formula, space group, system, theory, remark, Fermi contact hyperfine coupling a_iso of ¹⁷O [MHz], ¹⁷O axial hyperfine parameter b with A∥ = a + 2b [MHz], eQV_zz/h at the ¹⁷O nucleus [MHz], Voronoi spin population of the atom [electrons]
low quartz (silicon(IV) oxide), -, "defect pair of substitutional Al on the Si site and substitutional As on the Si site (Al_Si–As_Si), charge +1, spin 1/2, about C1 symmetry, nucleus: O with 2 Si at 1.59 to 1.63 Å, 2.58 Å from the atom with the most spin", DD-PBE0 on HSE06 geometries, "HSE06, which gave the structure, may spread the hole too far", -4.05, -11.0, -5.42, 0.056
monoclinic HfO2, P21/c, "Al on Hf's site, charge +1, spin 1, about C1 symmetry, nucleus: O with 1 Al at 2.10 Å and 2 Hf at 2.25 to 2.36 Å, with the most spin", PBEsol on HSE06 geometries, "a lower, rearranged state exists", -12.7, -38.2, -7.00, 0.660